compound	system	method	remark	result
V_Ga near the Al$_2$SiO$_5$/(0001)-oriented GaN interface	in GaN, 6.1 Å from interface 1 (GaN (0001), Ga face, against Al$_2$SiO$_5$), 4 N neighbours	HISS	one site in one model; a metastable level in HSE06; a broken-symmetry spin state; the same calculation in HSE06 missed its lab check	E$_t$ − E$_v$ (+1/0), GaN 1.47 eV
C_Ga near the Si$_3$N$_4$/GaN polar-face interfaces	0.5 Å inside GaN from interface 1, Si$_3$N$_4$/GaN on the (0001) Ga face	HSE06	one site in one model; one charge is only metastable; includes a wider rearrangement of the stack; this method missed its lab check	E$_t$ − E$_v$ (-1/-2), GaN 4.07 eV; E$_t$ − E$_v$ (-1/-3), GaN 4.02 eV; E$_t$ − E$_v$ (-2/-3), GaN 3.97 eV